DFT results

According to r2SCAN+U, yttrium manganate (space group P2$_{1}$/c) has a mean Bader basin volume V$_{Bader}$ of Y of 12.9 Å³, a mean Bader basin volume V$_{Bader}$ of Mn of 9.0 Å³ and a mean Bader basin volume V$_{Bader}$ of O of 13.8 Å³. According to r2SCAN+rVV10, Ca$_{3}$Ag$_{2}$Br$_{8}$ (space group C2/m) has a mean Bader basin volume V$_{Bader}$ of Ag of 22.5 Å³, a mean Bader basin volume V$_{Bader}$ of Ca of 13.8 Å³ and a mean Bader basin volume V$_{Bader}$ of Br of 38.3 Å³.